[ωB97M-V/SMD//B3LYP-D4 with 12 explicit outer waters plus a DLPNO-CCSD(T) correction found without them] 1:1 reaction of aqueous [WO4]²⁻ with dissolved C2H2O4 yielding [WO2(C2O4)(OH)2]²⁻, ligand, in any protonation state: oxalate (remark: not checked against measurements, and ωB97M-V/SMD's mean absolute error on binding constants is 1.8 log units): common logarithm of the reaction equilibrium constant at 25 °C = 11.0